DFT results

r²SCAN+rVV10 run on α-quartz SiO2(0001) with a surface F density of 9.7 nm⁻², etch step (*O)SiF3 + CH3F(g) → *OCH3 + SiF4(g) (CH3F breaking the last Si-O back bond; once the site has reacted with 1 HF), 1.44 nm² surface cell (remark: other bonds change too) finished: zero-point correction to the reaction energy (from the separated reactants to the separated products) = 0.04 eV